Calculated properties

tetragonal SrPd4P2 (P42/mnm, No. 136) by r2SCAN with the coupling to phonons → Sommerfeld coefficient γ (r2SCAN, SOC-corrected where applicable) 10.29 mJ/(mol K²)
tetragonal CuZn2AlS4 (I-42m, No. 121) by r²SCAN → hydrostatic piezoelectric coefficient dh 0.0 pC/N, maximum shear piezoelectric coefficient 3.1 pC/N, k²_max (thickness-shear mode) 0.7 %, piezoelectric sensing figure of merit of a clamped film 2.2 GV/m
tetragonal CuMnInSe3 (P-4, No. 81) by a learned potential, harmonic, on a structure that the potential relaxed and DFT didn't → frequency of the softest zone-centre optic mode with a machine-learning interatomic potential (negative when imaginary) 34 cm⁻¹, highest Γ-point phonon frequency without LO-TO splitting (machine-learning potential) 253 cm⁻¹, MLIP-predicted frequency of the softest cell-doubling mode (negative for an unstable mode) 21 cm⁻¹, frequency of the most unstable phonon mode with a machine-learned interatomic potential (negative, or 0 if all modes are stable) 0 cm⁻¹, highest phonon frequency from a machine-learned interatomic potential 253 cm⁻¹, MLIP-predicted mean phonon wavenumber 145 cm⁻¹
monoclinic Sc2SnTe4 (C2/m, No. 12), (100)-oriented surface by r2SCAN+rVV10 → ionisation energy 4.64 eV